compound  space group  functional  remark  energy of mixing from Cd2Ge2P3As and Cd2Sn2P3As in the C2 structure [meV/atom]
Cd2SnGeP3As  P1  r²SCAN+rVV10  doubtful: it includes the strain energy of another functional's geometry  3.605